Simulation summary

| formula | symmetry | method | calculated direct band gap [eV] |
|---|---|---|---|
| GeSc4STe6 | P-3m1 | HISS+SOC | 1.494 |